DFT (r2SCAN) run on monoclinic Pb₄Sn₄S₄Te₃Se in No. 8 finished: cell parameter a = 28.11 angstrom, length of lattice vector b = 4.333 angstrom, c-axis lattice parameter = 7.761 angstrom, lattice angle β of the conventional cell = 94.36 °
DFT (PBEsol) run on monoclinic barium platinum arsenide Ba₆PtAs₂(010) surface in No. 12, film thickness 4.6 Å finished: valence band maximum below the vacuum level = 2.31 eV
DFT (PBEsol) run on tetragonal palladium telluride Pd₄Te in No. 114 finished: atomic volume = 16.7 Å^3/atom
DFT (PBEsol) run on Zn4STe3 in Cm finished: atomic volume = 25.7 Å^3/atom
MACE-MPA-0 (machine-learned potential) run on tetragonal tantalum tungsten molybdenum nitride Ta₂WMo₃N₄(110) surface in No. 99, film thickness 4.2 Å finished: surface energy per unit area = 1.84 J m⁻²
DFT-LDA run on tetragonal intermetallic ScPt₂In(110) surface in No. 123, film thickness 21.9 Å finished: computed band gap = 0.00 eV
DD-RSH-CAM run on Sb2Se2Te in R-3m, Ta substituting for Sb, 1 in 14 finished: computed largest energy gap near the Fermi level = 0.728 eV
TASK run on rhombohedral Ir₄BiSb₃Se₄ in No. 146 finished: median optical excitation energy = 3.943 eV
MACE-MPA-0 (machine-learned potential) run on tetragonal Ba₂AgSbO₆(100) surface in No. 87, film thickness 8.4 Å finished: surface energy per unit area = 0.72 J m⁻²
hybrid DFT (HSE06) run on rhombohedral strontium cobalt platinum oxide Sr₃CoPtO₆ in No. 167, Al dopant on a Co site, substitution level 1/4 (remark: doubtful) finished: computed occupied-unoccupied gap = 0.232 eV
RPA@PBEsol run on cubic intermetallic Mn₄Al₃Zn in No. 229 (remark: doubtful: it includes the strain energy of another functional's geometry) finished: E_mix (ref. MnAl and MnZn, both Pm-3m) = 22.37 meV/atom
rev-vdW-DF2 run on tetragonal intermetallic Sr₈Pd₅Au in No. 82, neutral interstitial Au, supercell of 28 atoms finished: density of electronic states g(E) within roughly 0.4 eV on either side of the Fermi level = 0.459 states/eV per atom
DFT-LDA run on triclinic ordered PtSe₁.₈Te₀.₂ in No. 1, neutral vacant Se site (site 2 of 9), supercell of 30 atoms finished: density of electronic states g(E) within roughly 0.4 eV on either side of the Fermi level = 0.314 states/eV per atom
PET-OMat-S (machine-learned potential) run on tetragonal ordered Hf₀.₈Ti₀.₂N in No. 87 finished: enthalpy of formation = -1.80 eV atom⁻¹
hybrid DFT (HSE06) run on Mg2Pb3S4Se in R-3m, (11-20) surface, 6.0 Å film finished: surface energy per unit area = 0.54 J m⁻²
DFT (r2SCAN) run on orthorhombic intermetallic La₂AuCu₄Sn₃ in No. 21, Fe dopant on a Cu site (site 1 of 3), substitution level 1/12 finished: substitution energy = 0.74 eV